Calculated properties

formula & symmetry & case & functional & remark & result \\
\hline
AcGaF6 & #166 & at 4 GPa & PBEsol & without LO-TO splitting & ω_max(Γ) 593 1/cm \\
LuMoN3 & #40 & - & r²SCAN & - & conduction-band effective mass 1.04 m_e \\
TiW & Imma & on the lattice of TiV & r²SCAN & - & bulk resistivity at room temperature 18.9 uOhm cm \\
LaTeO3F & #2 & +1% uniaxial strain along [100] & PET-OMat-S (machine-learned potential) & - & strain energy 0.498 meV per atom; σ_uniaxial (tensile > 0) 0.859 GPa \\